## ScInGa2O6 (R3), (0001) in-plane biaxial strain of -1.5%
mBJ results
calculated band gap: 5.20 eV

## SiGe (P3m1)
SCAN results
volume: 21.3 Å³ per atom